DFT results

We ran transition-state theory on HSE06//r²SCAN+rVV10 with r²SCAN+rVV10's prefactor on a single Pd adatom on bare Si(100), with buckled dimers (p(2×2)) (remark: the same calculation in r2SCAN+rVV10 missed its lab check on barriers) and found that its single-path hopping rate in the most favourable direction at 25 °C is 200000 s⁻¹, its single-path hopping rate in the most favourable direction at 100 °C is 5e+06 s⁻¹, its single-path hopping rate in the most favourable direction at 250 °C is 1.9e+08 s⁻¹ and its single-path hopping rate in the most favourable direction at 400 °C is 1.5e+09 s⁻¹.

We ran transition-state theory on RPBE with r²SCAN+rVV10's prefactor on a lone Cu adatom on the Ge-alloyed Mo(110) surface, with Ge in 25% of top-layer sites (remark: not checked against measurements; the added element's arrangement is assumed) and found that its single-path hopping rate in the most favourable direction at 25 °C is 26000 s⁻¹, its single-path hopping rate in the most favourable direction at 100 °C is 950000 s⁻¹, its single-path hopping rate in the most favourable direction at 250 °C is 5.8e+07 s⁻¹ and its single-path hopping rate in the most favourable direction at 400 °C is 5.7e+08 s⁻¹.

We ran transition-state theory on r²SCAN+rVV10 on a single Ir adatom on a pseudomorphic Cu bilayer on Ir(111) (remark: not checked against measurements; the adatom is metastable, as it's lower once it enters or rearranges the surface; it's partly embedded in the top layer; the program warned about an electronic state; the added element's arrangement is assumed; the prefactor is assumed, and may be tenfold off) and found that its single-path hopping rate in the most favourable direction at 25 °C is 54000 s⁻¹, its single-path hopping rate in the most favourable direction at 100 °C is 2.8e+06 s⁻¹, its single-path hopping rate in the most favourable direction at 250 °C is 2.8e+08 s⁻¹ and its single-path hopping rate in the most favourable direction at 400 °C is 3.8e+09 s⁻¹.

We ran transition-state theory on PBEsol with r²SCAN+rVV10's prefactor on a lone Cu adatom on the Sn-alloyed W(110) surface, with Sn in 25% of top-layer sites (remark: not checked against measurements; the added element's arrangement is assumed) and found that its single-path hopping rate in the most favourable direction at 25 °C is 0.056 s⁻¹, its single-path hopping rate in the most favourable direction at 100 °C is 34 s⁻¹, its single-path hopping rate in the most favourable direction at 250 °C is 50000 s⁻¹ and its single-path hopping rate in the most favourable direction at 400 °C is 2.8e+06 s⁻¹.

When a single Ru adatom on Ru(0001) with a quarter monolayer of S is calculated with transition-state theory on RPBE with r²SCAN+rVV10's prefactor (remark: not checked against measurements; functionals disagree on its spin; the added element's arrangement is assumed), the single-path hopping rate in the most favourable direction at 25 °C is 220 s⁻¹, the single-path hopping rate in the most favourable direction at 100 °C is 24000 s⁻¹, the single-path hopping rate in the most favourable direction at 250 °C is 5e+06 s⁻¹ and the single-path hopping rate in the most favourable direction at 400 °C is 9.6e+07 s⁻¹.

We ran transition-state theory on RPBE with r²SCAN+rVV10's prefactor on O_1 on Cu(111) (remark: the same calculation in r2SCAN+rVV10 missed its lab check on barriers) and found that its single-path hopping rate in the most favourable direction at 25 °C is 4.7e+06 s⁻¹, its single-path hopping rate in the most favourable direction at 100 °C is 8.6e+07 s⁻¹, its single-path hopping rate in the most favourable direction at 250 °C is 2.3e+09 s⁻¹ and its single-path hopping rate in the most favourable direction at 400 °C is 1.5e+10 s⁻¹.

We ran transition-state theory on PBEsol with r²SCAN+rVV10's prefactor on a single Au adatom on Au(111) under 3% biaxial compressive strain (remark: not checked against measurements) and found that its single-path hopping rate in the most favourable direction at 25 °C is 4.3e+10 s⁻¹.

When Cu_1 on Co(0001) is calculated with transition-state theory on r²SCAN+rVV10 with RPBE's prefactor (remark: this method missed its lab check on barriers; only a scale, as the barrier is under 3 kT), the single-path hopping rate in the most favourable direction at 25 °C is 1.4e+11 s⁻¹, the single-path hopping rate in the most favourable direction at 100 °C is 2.2e+11 s⁻¹, the single-path hopping rate in the most favourable direction at 250 °C is 4e+11 s⁻¹ and the single-path hopping rate in the most favourable direction at 400 °C is 5.5e+11 s⁻¹.

When a single Rh adatom on Rh(111) with Al in a quarter of its top layer is calculated with transition-state theory on PBEsol (remark: not checked against measurements; the added element's arrangement is assumed), the single-path hopping rate in the most favourable direction at 25 °C is 7e+06 s⁻¹, the single-path hopping rate in the most favourable direction at 100 °C is 9.1e+07 s⁻¹, the single-path hopping rate in the most favourable direction at 250 °C is 1.7e+09 s⁻¹ and the single-path hopping rate in the most favourable direction at 400 °C is 8.7e+09 s⁻¹.

When a lone Mo adatom on the Pb-alloyed Ta(110) surface, with Pb in 25% of top-layer sites is calculated with transition-state theory on RPBE with r²SCAN+rVV10's prefactor (remark: not checked against measurements; the adatom is metastable, as it's lower once it enters or rearranges the surface; the added element's arrangement is assumed), the single-path hopping rate in the most favourable direction at 25 °C is 3.7e-09 s⁻¹, the single-path hopping rate in the most favourable direction at 100 °C is 6.1e-05 s⁻¹, the single-path hopping rate in the most favourable direction at 250 °C is 3.9 s⁻¹ and the single-path hopping rate in the most favourable direction at 400 °C is 1800 s⁻¹.

When a single Cu adatom on clean TiN(100) is calculated with transition-state theory on RPBE with r²SCAN+rVV10's prefactor (remark: the same calculation in r2SCAN+rVV10 missed its lab check on barriers; the program warned about an electronic state; only a scale, as the barrier is under 3 kT), the single-path hopping rate in the most favourable direction at 25 °C is 4e+11 s⁻¹, the single-path hopping rate in the most favourable direction at 100 °C is 5.4e+11 s⁻¹, the single-path hopping rate in the most favourable direction at 250 °C is 7.6e+11 s⁻¹ and the single-path hopping rate in the most favourable direction at 400 °C is 9.2e+11 s⁻¹.

When Bi_1 on Ni(111) is calculated with transition-state theory on r²SCAN+rVV10 with RPBE's prefactor (remark: this method missed its lab check on barriers; only a scale, as the barrier is under 3 kT), the single-path hopping rate in the most favourable direction at 25 °C is 5.3e+10 s⁻¹, the single-path hopping rate in the most favourable direction at 100 °C is 9.7e+10 s⁻¹, the single-path hopping rate in the most favourable direction at 250 °C is 1.9e+11 s⁻¹ and the single-path hopping rate in the most favourable direction at 400 °C is 2.8e+11 s⁻¹.